{"compound": "H loss from adsorbed CH3NH2 to give CH3NH* and H* on β-Mo2N(001) with Mo/N termination", "method": "harmonic transition-state theory on rev-vdW-DF2", "remark": "this method missed its lab check on barriers", "log10 of the forward rate constant in s⁻¹ at 200 °C": 4.2, "log10 of the forward rate constant in s⁻¹ at 300 °C": 5.8, "log10 of the forward rate constant in s⁻¹ at 400 °C": 6.8, "log10 of the reverse rate constant in s⁻¹ at 300 °C, per site at unit coverages": 2.4, "log10 of the reaction probability per gas-surface collision at 300 °C": 0.0}
{"compound": "bare W(110)", "system": "reaction [C2H6N]* + HfCp2Me2 → Me* + [C2H6N]Hf(C5H5)2Me (HfCp2Me2 = bis(cyclopentadienyl)dimethylhafnium) at a full inhibitor layer of bis(dimethylamino)dimethylsilane (bound by SiMe2(NMe2)2 → SiC4H12N* + C2H6N*; 1.3 per nm²), 1.48 nm² cell, gas at 10 Pa", "method": "transition-state theory on rev-vdW-DF2//r2SCAN+rVV10", "remark": "not checked against measurements; with estimated vibrations", "Arrhenius activation energy Ea with the adsorbed state as initial state, T = 250 °C [eV]": 1.88, "log10 of the first-order rate constant for reaction of the adsorbed species, in s⁻¹, at 250 °C": -8.1, "log kb (base 10, backward reaction, s⁻¹) at 250 °C": -6.0, "Ea,des of the gaseous product at 250 °C (Arrhenius) [eV]": 0.90, "lg(k_des/s⁻¹) for gaseous product desorption, T = 250 °C": 12.6, "log10 of the reactive sticking coefficient at 250 °C": -20.9}
{"compound": "IGZO (InGaZnO4)", "space_group": "P2/m", "system": "V_{O}-Si_{Ga} complex, cation-ordered structure, O site coordinated by 1 Ga + 3 In (mean distance 2.15 Å), total magnetic moment 0 μB for q = +3 and 1 μB for q = +2", "method": "r2SCAN", "remark": "one charge is never the lowest (negative U); the pair isn't bound at some charges; from an extrapolated curve; such values missed their lab check", "Franck–Condon relaxation energy in charge state +2 after a vertical transition from charge state +3 [eV]": 0.64, "Huang-Rhys parameter for charge state +2, from the relaxed geometry of charge state +3": 28}
{"compound": "amorphous In-Ga-Zn-O (In:Ga:Zn = 2:1:2)", "system": "Ga atom (neighbours O at 1.83, 1.84, 1.85 and 1.87 Å; nearest metal Zn at 3.07 Å), quenched, defect-free, sample ID 3", "method": "LAK ΔSCF on r2SCAN geometries", "remark": "not checked against measurements; a learned potential made the glass", "gallium 2p core-level binding energy minus its mean value in the film without defects [eV]": 0.01}
{"compound": "ZrPtAl", "space_group": "P-62c", "system": "r2SCAN lattice parameters and atomic positions", "method": "r2SCAN + Boltzmann transport with a constant mean free path", "remark": "this method missed its lab check; so anisotropic that a polycrystal's value can lie far from the mean", "ordinary Hall coefficient for B ∥ a and ωcτ ≪ 1 at 295 K (RH < 0 for electrons) [×10⁻¹⁰ m³/C]": 5.23, "low-field ordinary Hall coefficient RH at 295 K for B ∥ c [×10⁻¹⁰ m³/C]": 9.67, "direction-averaged ordinary low-field Hall coefficient RH at 295 K (negative for electrons) [×10⁻¹⁰ m³/C]": 6.71}
{"compound": "reaction (Cp)* → cyclo[CCHCHCHCH]* + H* on Ni/Si-terminated NiSi(010) (axes b < a < c)", "method": "r2SCAN+rVV10//rev-vdW-DF2", "remark": "not checked against measurements", "surface reaction energy ΔE, each adsorbate in its own cell [eV]": 0.28}
{"compound": "amorphous In-Ga-Zn-O (In:Ga:Zn = 5:1:3)", "system": "Ga atom (neighbours O at 1.89, 1.91, 1.98 and 2.11 Å; H at 1.61 Å; nearest metal In at 2.99 Å; 1.61 Å from the defect) at an O vacancy holding one H (charge -1; as H on metal; the missing O was bonded to 1 Ga and 2 Zn; nearest metals In at 1.6 Å, In at 1.8 Å, Zn at 1.9 Å, Zn at 3.5 Å and In at 3.6 Å)", "method": "LAK on r2SCAN geometries", "remark": "such values missed their lab check; a learned potential made the glass; it may ionize in a larger cell; metals trap two of the electrons, and in HSE06 such forms are almost never as stable as charge +1", "⁷¹Ga QCC (C_Q) [MHz]": 10.6, "asymmetry parameter of the nuclear quadrupole interaction": 0.83}
{"compound": "(Al, F)-codoped Pbcn HfO2 with 6.25% of the cations replaced by Al and 3.12% of the anions by F", "system": "no applied stress, one SQS realization with cell contents Hf30Al2O62F2", "method": "r2SCAN+rVV10", "average Bader charge per Al atom [e]": 2.61, "average Bader charge per Hf atom [e]": 2.74, "average Bader charge per O atom [e]": -1.38, "average Bader charge per F atom [e]": -0.86}
{"compound": "gas-phase reaction TiEt4 + HF → TiEt3F + C2H6", "method": "r2SCAN-D4//ωB97M-V", "remark": "not checked against measurements; the reactants first form a complex; the barrier from the reactants' complex may be much higher", "one-step barrier height in enthalpy at 298 K with respect to the free reactants [kJ mol⁻¹]": -21.3}
{"compound": "α′-Ag3In", "space_group": "Pm-3m", "system": "r2SCAN lattice parameters and atomic positions", "method": "r2SCAN", "vF (Fermi-surface average) [×10⁵ m/s]": 13.7}
{"compound": "surface reaction MoO(OH)_ads + H_ads → MoO_ads + H2O_ads on Si-terminated Mo5Si3(110)", "method": "rev-vdW-DF2", "remark": "this method missed its lab check; the saddle is only one stage's, and another may be higher; a lower path, on which other bonds change too, may exist; DFT didn't follow the whole path", "E_act vs. separately adsorbed reactants [eV]": 1.87}
{"compound": "gas-phase dissociative electron attachment e⁻ + GaMe2(GeH3) → GaMe2⁻ + GeH3", "method": "ωB97M-V//ωB97X-D3(BJ)", "remark": "not checked against measurements", "minimum energy thermochemically required for the reaction at 0 K [eV]": 1.87}
{"compound": "a 5-layer stack of BN in Ab Ba Cb Bc Cb stacking", "system": "sites lettered from the bottom, anions in capitals", "method": "optB86b-vdW", "remark": "not checked against measurements", "vacuum-aligned VBM (upper-side vacuum) [eV]": -6.004, "CB edge position vs. top vacuum level [eV]": -1.839}
{"compound": "the gas-phase reaction InBr3 + HF → InFBr2 + HBr", "method": "r2SCAN-D4//PBE0-D3(BJ)", "remark": "not checked against measurements", "ΔH(298 K) of reaction [kJ mol⁻¹]": 67.2}
{"compound": "Co/1H-NbS2 free-standing monolayer with one S2 double vacancy, both S atoms of a column removed (one Co atom)", "method": "rev-vdW-DF2", "remark": "not checked against measurements", "through-plane migration barrier across the sheet from the landing site [eV]": 1.32}
{"compound": "RuAl", "space_group": "Pm-3m", "system": "under a constant hydrostatic pressure of 4 GPa, in tension along [100], other stresses relaxed, stress and strain counted from the hydrostatic state", "method": "r2SCAN", "σ_true at 1% tensile strain [GPa]": 2.49, "σ_true at 2.5% tensile strain [GPa]": 6.02, "σ_true at 5% tensile strain [GPa]": 11.4, "σ_true at 7.5% tensile strain [GPa]": 16.2, "σ_true at 10% tensile strain [GPa]": 20.4, "σ_true at 12.5% tensile strain [GPa]": 24.0}
{"compound": "perovskite SrTiO3 with 1 Nb for Ti and 1 N for O in 8 formula units", "system": "lowest arrangement found, stress-free, space group P1", "method": "r2SCAN+rVV10", "remark": "not checked against measurements", "proportion of the valence band edge derived from oxygen states": 0.69, "proportion of the valence band edge derived from nitrogen states": 0.24, "relative contribution of Ti orbitals to the CB edge": 0.86, "relative contribution of Nb orbitals to the CB edge": 0.08}
{"compound": "clean (2×2)-reconstructed InN(0001) with indium adatoms", "system": "reaction H2O(g) → OH* + H* (dissociative adsorption; OH goes to the In rest atom and H to the In adatom) at an adatom and the nearest rest atom (bare In and bare In), A = 1.30 nm² per surface cell", "method": "r2SCAN+rVV10", "remark": "not checked against measurements", "adsorption energy before reaction, E(adsorbed) − E(separated) [eV]": -1.05, "reaction energy relative to the separated reactants [eV]": -1.71}
{"compound": "4H-silicon carbide", "system": "V_{C}-Ga_{Si} complex, on the hexagonal site of Si and the quasi-cubic site of C, magnetic moment 1 μB at charge 0 and 0 μB at charge -1, metastable configuration at charge 0", "method": "HSE06", "remark": "such values missed their lab check", "full width at half maximum of the emission band at 0 K for hole capture at charge -1 [eV]": 0.40}
{"compound": "amorphous In-Ga mixed oxide with a molar In-to-Ga ratio of 1:5", "system": "O atom (neighbours Ga at 1.82 Å (which has 4 O), Ga at 1.87 Å (4 O), Ga at 1.91 Å (3 O); 2.91 Å from the defect) at an O vacancy (charge +1; the missing O was bonded to 4 Ga; nearest metals Ga at 1.9 Å, Ga at 2.1 Å, Ga at 2.4 Å, Ga at 2.4 Å and Ga at 3.2 Å)", "method": "r2SCAN", "remark": "not checked against measurements; a learned potential made the glass; this form is never the stable one in HSE06", "contact hyperfine parameter for O-17 [MHz]": -82.0, "smallest-magnitude principal value of the ¹⁷O hyperfine tensor [MHz]": -72.0, "¹⁷O hyperfine coupling Ayy (intermediate-magnitude principal value) [MHz]": -72.0, "largest-magnitude principal value of the ¹⁷O hyperfine tensor [MHz]": -101}
{"compound": "surface-fluorinated wurtzite ZnO(10-10), θ(F) = 11.9 nm⁻²", "system": "reaction Zn* + NH3(g) → Zn(NH3)* at a top Zn atom (originally bonded to 4 F and 1 O), surface area of 1.34 nm² per cell", "method": "HSE06-D3(BJ)//r2SCAN+rVV10", "remark": "not checked against measurements; the surface is metastable, as it has a lower form", "reaction energy of the ligand uptake step [eV]": -1.03}
{"compound": "bare α-quartz SiO2(0001), closed by siloxane bridges", "system": "etch step (*O)4Si + HF(g) → (*O)3SiF + *OH (HF breaking the Si-O back bond), 1.44 nm² cell", "method": "rev-vdW-DF2//r2SCAN+rVV10", "remark": "not checked against measurements", "E_ads of the reactant prior to reaction (more negative = stronger binding) [eV]": -0.22, "reaction energy from the separated reactants to the product [eV]": 1.10}
{"compound": "the reaction Cu(dmap)2(g) + 4 AlH3(N(CH3)3)(g) → CuAl2(s) + 2 AlH2(dmap)(g) + 4 N(CH3)3(g) + 4 H2(g)", "system": "dmap: 1-dimethylamino-2-propoxide", "method": "ωB97M-V with measured sublimation enthalpies and rev-vdW-DF2's formation energy of the solid", "remark": "this method missed its lab check", "ΔH_298K for the reaction [eV]": -3.07}
{"compound": "short-circuited VN(111)/AlN(0001)/VN(111) capacitor with a wurtzite film and N-terminated electrodes", "system": "abrupt monodomain MFM stack, film of 8 cation layers, rs-VN strained to its lattice, layers numbered from tail to head of P", "method": "r2SCAN+rVV10", "remark": "not checked against measurements; the electrode is strained by up to 5.6%; an electrode reconstructed", "average atoms-in-molecules (AIM) charge per cation in cation layer 1 [e]": 2.39, "average atoms-in-molecules (AIM) charge per cation in cation layer 2 [e]": 2.40, "average atoms-in-molecules (AIM) charge per cation in cation layer 3 [e]": 2.40, "average atoms-in-molecules (AIM) charge per cation in cation layer 4 [e]": 2.40, "average atoms-in-molecules (AIM) charge per cation in cation layer 5 [e]": 2.40, "average atoms-in-molecules (AIM) charge per cation in cation layer 6 [e]": 2.40}